{"compound": "surface reaction Al(CH3)I2_ads → Al(CH3)I_ads + I_ads on single-crystal Mo(111)", "method": "harmonic transition-state theory on RPBE//rev-vdW-DF2", "log10(kf/s⁻¹) at 200 °C": 11.6, "log10(kf/s⁻¹) at 300 °C": 11.7, "log10(kf/s⁻¹) at 400 °C": 11.7, "300 °C reverse rate constant per site at unit coverages, log10(k/s⁻¹)": 7.0, "log₁₀ of the surface reaction probability per collision from the gas phase at 300 °C": 0.0}
{"compound": "elementary step Mo(NH)I2* → MoI2* + NH* on the Mo/N termination of β-Mo2N(001)", "method": "harmonic transition-state theory on RPBE//rev-vdW-DF2", "remark": "the program warned about an electronic state", "log10(kf/s⁻¹) at 200 °C": 3.3, "log10(kf/s⁻¹) at 300 °C": 4.9, "log10(kf/s⁻¹) at 400 °C": 6.1, "300 °C reverse rate constant per site at unit coverages, log10(k/s⁻¹)": 6.8}
{"compound": "cleavage of hydrogen from surface-bound CH2C(C)CH2, with CH2C(C)CH and H both staying adsorbed, on tetragonal MoSi2(112) terminated by silicon", "method": "harmonic transition-state theory on r2SCAN+rVV10//rev-vdW-DF2", "remark": "the same calculation in rev-vdW-DF2 missed its lab check on barriers; the surface itself rearranges", "log10(kf/s⁻¹) at 200 °C": 0.2, "log10(kf/s⁻¹) at 300 °C": 2.2, "log10(kf/s⁻¹) at 400 °C": 3.7, "300 °C reverse rate constant per site at unit coverages, log10(k/s⁻¹)": -0.2}
{"compound": "reaction Al(hfac)I2* → AlI2* + hfac* on Al-terminated θ-CuAl2(001)", "system": "hfac: hexafluoroacetylacetonate", "method": "harmonic transition-state theory on RPBE//rev-vdW-DF2", "remark": "an adsorbate has partly split", "log10(kf/s⁻¹) at 200 °C": 6.9, "log10(kf/s⁻¹) at 300 °C": 8.0, "log10(kf/s⁻¹) at 400 °C": 8.7}